Computed values

(110) tetragonal TiNbC2 surface (P4/mmm, tetragonal), 4.4 Å thick layer; DFT (PBE); work function 3.66 eV
monoclinic ordered Ta0.5Nb0.5P2 (Cm, monoclinic), neutral Nb antisite on the Ta site, 36-atom supercell; DFT (PBE); mean outward shift of the defect site's first shell of neighbours 0.000 Å; largest shift of a host atom 0.004 Å
BN (Cmc21), neutral N vacancy, under -3% of biaxial strain in the (10-10) plane, 32-atom cell, N-rich; DFT (PBEsol); formation energy 7.63 eV
(100) tetragonal ordered Ga0.8Al0.2As surface (I-4, tetragonal), 18.0 Å thick layer; DFT (PBE); electron affinity 4.00 eV
ZnHgSTe (R3m); DFT-LDA; calculated gap between filled and empty levels 0.000 eV
1T-CrTe2 (P-3m1, trigonal), freestanding sheet, 1-layer; rev-vdW-DF2; work function 5.30 eV
Li3As (Pm-3m); DFT-LDA; density of states within about 0.2 eV of the Fermi level 0.449 states/eV per atom
Cd3ZnTe2Se2 (Cmm2); Stillinger-Weber (force field); bulk modulus 52 GPa
monoclinic YGa3N4 (Pm, monoclinic); DFT-LDA; calculated band gap 1.13 eV
orthorhombic Sc2InN3 (Pmmm, orthorhombic); DFT-LDA (remark: doubtful: it includes the strain energy of another functional's geometry); formation energy -1.49 eV per atom
Mo2WO9 (Cmmm); DFT (r2SCAN); shear modulus (Hill average) 115.3 GPa; Young's modulus (Hill average) 285.7 GPa; Poisson's ratio (Hill average) 0.239; longitudinal speed of sound in a polycrystal 8.341 km/s; transverse speed of sound in a polycrystal 4.887 km/s; elastic Debye temperature 655.7 K
(100) orthorhombic Cd3SeTe2 surface (Imm2, orthorhombic), 9.0 Å thick layer; GLLB-SC; calculated smallest direct gap 2.565 eV